Simulation summary

An ordered monolayer of the thiol C11H24OS (R-SH → RS* + ½ H2, R = 11-hydroxyundecyl) on bare NiAl(110) was studied in rev-vdW-DF2 (remark: this kind of calculation missed its lab check), where its packing density with the lowest energy per molecule (out of 3.46 and 4.33) equals 4.33 molecules/nm².
Within r2SCAN+rVV10 on rev-vdW-DF2 geometries, an ordered monolayer of the amine C8H19N (R-NH2 → RNH2*, R = octyl) on pristine MgO(100) (remark: this kind of calculation missed its lab check) is found to have a packing density with the lowest energy per molecule (out of 3.25, 3.79 and 4.55) of 4.55 molecules/nm².
An ordered monolayer of the thiol C11H22S (R-SH → RS* + H*, R = undec-10-enyl, H* on a surface anion) on pristine AlN(10$\bar{1}$0) was studied in optB88-vdW on rev-vdW-DF2 geometries (remark: this kind of calculation missed its lab check), where its packing density with the lowest energy per molecule (out of 2.59, 3.24 and 4.32) equals 3.24 molecules/nm².
An ordered monolayer of the phosphonic acid C11H25O3P (R-PO(OH)2 → RPO3H* + ½ H2, R = undecyl) on bare Ta(110) was studied in optB88-vdW on rev-vdW-DF2 geometries (remark: this kind of calculation missed its lab check), where its packing density with the lowest energy per molecule (out of 3.72, 4.35 and 5.21) equals 3.72 molecules/nm².
An ordered monolayer of the phosphonic acid C11H26NO3P (R-PO(OH)2 → RPO3H* + ½ H2, R = 11-aminoundecyl) on pristine TiN(100) was studied in optB88-vdW on rev-vdW-DF2 geometries (remark: this kind of calculation missed its lab check), where its packing density with the lowest energy per molecule (out of 3.2, 3.74 and 4.48) equals 4.48 molecules/nm².
An ordered monolayer of the carboxylic acid C9H18O2 (R-COOH → RCOO* + H*, R = octyl, H* on a surface anion) on bare rutile GeO2(110) was studied in BEEF-vdW on rev-vdW-DF2 geometries (remark: this kind of calculation missed its lab check; sensitive to the slab's thickness; at one density or more, protons moved, so the layer isn't quite the equation's product), where its packing density with the lowest energy per molecule (out of 2.8, 3.74 and 4.2) equals 3.74 molecules/nm².
An ordered monolayer of the thiol C11H24S (R-SH → RS* + ½ H2, R = undecyl) on Ni(111) (clean surface) was studied in r2SCAN+rVV10 on rev-vdW-DF2 geometries (remark: this kind of calculation missed its lab check), where its packing density with the lowest energy per molecule (out of 3.85, 4.81 and 5.5) equals 5.50 molecules/nm².
Within optB88-vdW on rev-vdW-DF2 geometries, an ordered monolayer of C6H6O (R-OH → RO* + H*, R = phenyl, H* on a surface anion) on bare tetragonal SrTiO3(001), TiO2-ended (remark: this kind of calculation missed its lab check) is found to have a packing density with the lowest energy per molecule (out of 2.2, 3.3 and 4.95) of 2.20 molecules/nm².
An ordered monolayer of the silanetriol C10H7F17O3Si (O-H* + R-Si(OH)3 → O-Si(OH)2R* + H2O, R = 1H,1H,2H,2H-perfluorodecyl) on hydroxylated m-HfO$_{2}$ (001) facet with 7.6 bridging OH groups per nm² was studied in optB88-vdW on rev-vdW-DF2 geometries (remark: this kind of calculation missed its lab check; the silanes aren't cross-linked), where its packing density with the lowest energy per molecule (out of 2.53 and 3.79) equals 3.79 molecules/nm².